Calculated properties

Formula & Space group & Functional & Result \\
\hline
Zn2GeBr6 & C2/c, no. 15 & r2SCAN+rVV10 & minimum zinc–bromine bond distance d_min 2.36 Å; minimum germanium–bromine bond distance d_min 2.59 Å \\
CaZr4N6 & Cmcm, no. 63 & r²SCAN & minimum zirconium–nitrogen bond distance d_min 2.02 Å; minimum calcium–nitrogen bond distance d_min 2.35 Å \\
La8Co2Ni & Cm & r²SCAN & minimum lanthanum–cobalt bond distance d_min 2.52 Å; minimum lanthanum–nickel bond distance d_min 2.64 Å \\
Cr2O(PO4) & C2/c & r2SCAN+U & minimum phosphorus–oxygen bond distance d_min 1.52 Å; minimum chromium–oxygen bond distance d_min 2.00 Å \\
C10H12Se4 & P21/c, no. 14 & r2SCAN+rVV10 & minimum carbon–hydrogen bond distance d_min 1.09 Å; NN C–C separation 1.22 Å; minimum carbon–selenium bond distance d_min 1.81 Å \\
Li6NBr3 & Ibca, no. 73 & r²SCAN & minimum lithium–nitrogen bond distance d_min 1.92 Å; minimum lithium–bromine bond distance d_min 2.52 Å \\
CaWON2 & P1, no. 1 & r²SCAN & minimum tungsten–nitrogen bond distance d_min 1.79 Å; minimum tungsten–oxygen bond distance d_min 1.87 Å; minimum calcium–oxygen bond distance d_min 2.27 Å \\
K3Mn4F12 & Im-3m, no. 229 & r2SCAN+U & minimum manganese–fluorine bond distance d_min 2.06 Å; minimum potassium–fluorine bond distance d_min 2.82 Å \\
Ca4Pt4Si3 & C2/c, no. 15 & r²SCAN & minimum platinum–silicon bond distance d_min 2.41 Å; minimum calcium–platinum bond distance d_min 2.91 Å \\
KCaRu2O8 & P-3m1 & r²SCAN & minimum ruthenium–oxygen bond distance d_min 1.72 Å; minimum calcium–oxygen bond distance d_min 2.31 Å; minimum potassium–oxygen bond distance d_min 2.84 Å \\
Dy5Ru19P12 & P-62m, no. 189 & r²SCAN & minimum ruthenium–phosphorus bond distance d_min 2.26 Å; minimum dysprosium–phosphorus bond distance d_min 2.96 Å; minimum dysprosium–ruthenium bond distance d_min 3.02 Å \\
Ba3Sc2TaO9 & P-3m1 & r²SCAN & minimum tantalum–oxygen bond distance d_min 1.99 Å; minimum scandium–oxygen bond distance d_min 2.08 Å; minimum barium–oxygen bond distance d_min 2.91 Å \\